Formula	System	Method	Remark	Harmonic wavenumber [cm-1]	Harmonic wavenumber with D in place of H [cm-1]
SiO2(101) (α-cristobalite, 4.9 single silanols/nm²)	band of the Si-O stretch of O bonded to Hf and Si (mixed with the Hf-O stretch of O bonded to Hf and Si; one mode per cell) at the reacting site before the step Hf-O-H* + TiCl4 → Hf-O-TiCl3* + HCl (earlier: HfCl4 binds at O-H and loses Cl as HCl, then H2O replaces the grafted group's Cl with OH, releasing HCl (three times)), in-plane cell area of 1.6 nm²	r2SCAN+rVV10	such values missed their lab check in r2SCAN+rVV10	1053	1047